| Formula | System | Method | Remark | Formation energy with H₂O(g) and H₂(g) as reference states [eV] |
|---|---|---|---|---|
| O on ethylbenzene-precovered Mo(321) (1.2 molecules nm⁻²) | 1.67 nm² cell, PhEt: ethylbenzene | rev-vdW-DF2 | this method missed its lab check on clean surfaces | -1.91 |
| atomic O adsorbed on Rh(211) precovered with 7.9 O per nm² | 1.78 nm² cell | RPBE//rev-vdW-DF2 | the same calculation in rev-vdW-DF2 missed its lab check on clean surfaces; the layer rearranges into a higher form than its reference, and a lower one may exist | 1.42 |